Computed values

Formula & Case & Theory & Remark & Result \\
\hline
reaction AlH(N(CH3)3)* → Al(N(CH3)3)* + H* on Al-terminated θ-CuAl2(001) & - & rev-vdW-DF2 & this method missed its lab check; the surface itself rearranges & activation barrier from the adsorbed reactant 0.38 eV \\
Al & Ta substitutional & RPBE & the same calculation in PBEsol missed its lab check & isotropic principal value of the elastic dipole (positive if it expands the crystal) 0.0 eV \\
CHNH adsorbed on Al/Sc-terminated Al3Sc(111) & - & rev-vdW-DF2 & - & N-H bond length within the adsorbate 1.03 Å \\
Al interstitial in amorphous SiOCN with an H content of 11% & q = +3, E$_{F}$ = E$_{g}$/2 above the VBM, average of the lowest-energy sites of all cells & DFT-r2SCAN & not checked against measurements; the glass is a bond-switching model; the glass settled further in some cells & solution energy (against bulk Al) 4.49 eV; solution energy (against a free Al atom) 0.90 eV \\